- VN (P-6m2), dissolved Mo, rich limits set by the pure elements or spontaneous vacancies, ignoring other compounds: RPBE on r2SCAN geometries (remark: not checked against measurements; this route is in doubt) activation energy for interstitial diffusion at equilibrium under V-rich conditions, referenced to the most stable site 11.20 eV, activation energy for interstitial diffusion at equilibrium under N-rich conditions, referenced to the most stable site 13.14 eV
- a-InGaZnO (In:Ga:Zn = 1:1:2), Zn atom (bonded to 4 O; 3.07 Å from the defect) at an O vacancy (charge 0; the missing O was bonded to 2 Ga and 1 Zn; nearest metals Zn at 1.5 Å, Ga at 1.8 Å, Ga at 2.1 Å, Zn at 3.1 Å and Zn at 3.3 Å): r2SCAN (remark: not checked against measurements; a learned potential made the glass; includes a lasting rearrangement of the glass; with the core hole its sign may differ) ΔE_B(Zn 1s, initial state) with respect to the pristine-film Zn average -0.12 eV, initial-state contribution to the Zn 1s binding energy shift, referenced to the same atom with no defect present 0.00 eV
- 2D PbSnSSe sheet with the SnS prototype structure, Sn and Se on the upper face and Pb and S on the lower face, lowest form kept from a search in a 2×2 cell, on the polar form's lattice, space group Pm: r2SCAN+rVV10 (remark: not checked against measurements; only roughly relaxed, and may have returned to the polar or another known form) energy difference ΔE relative to the polar phase 0.00 meV per 4-atom cell, magnitude of the electrostatic potential step across it 0.79 V, out-of-plane distance Δz between the two surface atomic planes 2.85 Å
- polar orthorhombic Hf₀.₅Zr₀.₅O₂ (No. 29) with 3.12% of the anions replaced by N and 1.56% of the O sites vacant to balance charge, (111)-oriented film at -2% epitaxial strain, biaxial, one Hf₁₆Zr₁₆O₆₁N₂ special quasirandom structure, uniform switching through the Pbcm phase, oxygen ions passing through the cation planes: r2SCAN+rVV10 (remark: this method missed its lab check; real films switch at far lower fields) E_c,int from the path's maximum slope, forward direction 17.4 MV/cm, backward intrinsic coercive field (maximum-slope estimate from the switching path) 17.3 MV/cm